dimerized Si(100)-(2×1) slab bearing one NH$_{2}$ per dimer along one side of the row and one H per dimer along the other, RuO4 adsorbed, 1.18 nm² supercell by r2SCAN+rVV10 (remark: a lower, reacted state exists; an electron probably moves on adsorption) → shortest O–H distance between the molecule and the surface (O in the molecule, H in the surface) 2.18 Å
TiN(111) with NH adsorbed at full coverage in the would-be N positions of the next layer, tricarbonyl(2,3-dimethylbutadiene)ruthenium adsorbed, 0.93 nm² supercell by r2SCAN+rVV10 → shortest O–H distance between the molecule and the surface (O in the molecule, H in the surface) 2.28 Å, q$_{Bader}$ of the adsorbed molecule -0.03 e